Simulation summary

At the DFT (r2SCAN) level, MgBeHg8S4Se6 in C2, monoclinic shows a mixing enthalpy with respect to Imm2 MgHg4S2Se3 and Imm2 BeHg4S2Se3 of -8.583 meV atom⁻¹.